DFT results

| Crystal | Space group | Theory | Energy of formation [eV/atom] |
|---|---|---|---|
| BaCuPaS4 | P21/m | r2SCAN meta-GGA | -1.71 |
| Cs2RbCoH6 | Fm-3m | r2SCAN meta-GGA | -0.27 |
| TlIn2UBr8 | P2/m | r2SCAN+rVV10 | -1.08 |
| Fe2CoRuSb8 | P2/m | r2SCAN meta-GGA | -0.04 |
| Ra2Se3Sr | P-3m1 | r2SCAN+rVV10 | -2.27 |
| NaFeIO6 | P312 | r2SCAN meta-GGA | -0.98 |
| UB2C | Pmma | r2SCAN meta-GGA | -0.49 |
| Ba2SrCr2O6 | I4/mmm | r2SCAN+U | -2.72 |
| Ag2Au5Ba4 | P2/m | r2SCAN meta-GGA | -0.64 |
| Ag2Al6Ba | P4/mmm | r2SCAN meta-GGA | -0.12 |
| Ba2O6PuTi | Fm-3m | r2SCAN+U | -3.38 |
| Rb2PrNpO6 | Fm-3m | r2SCAN meta-GGA | -2.78 |
| Al3Ni5 | Pbam | r2SCAN meta-GGA | -0.56 |
| La4CoSb2 | I4/mmm | r2SCAN+rVV10 | -0.89 |
| Pa2C2S | C2/c | r2SCAN meta-GGA | -1.06 |
| CuPd4Sc | C2/m | r2SCAN meta-GGA | -0.54 |
| Ge2In5La4 | P2/m | r2SCAN meta-GGA | -0.69 |
| N8Na4NiU3 | C2/m | r2SCAN meta-GGA | -0.91 |
| ScZn3 | Cmcm | r2SCAN meta-GGA | -0.35 |
| Cl8NaPb2Sc | P2/m | r2SCAN+rVV10 | -1.88 |
| In2Li2SeTe3 | C2 | r2SCAN+rVV10 | -0.81 |
| As3Ca2Pd6 | P-62m | r2SCAN meta-GGA | -0.77 |
| Ag5Mg4 | P63/mcm | r2SCAN meta-GGA | -0.13 |
| Ba3Cd2Cu2Sb4 | P-3m1 | r2SCAN+rVV10 | -0.76 |